CaBi₂TeO₈ (Cmmm, no. 65) by DFT (r2SCAN) → absorptive part of the interband relative permittivity at 0.5 eV 8.2, absorptive part of the interband relative permittivity at 0.75 eV 12, absorptive part of the interband relative permittivity at 1 eV 3.7, absorptive part of the interband relative permittivity at 1.25 eV 0.65, absorptive part of the interband relative permittivity at 1.5 eV 0.16, absorptive part of the interband relative permittivity at 2 eV 1.4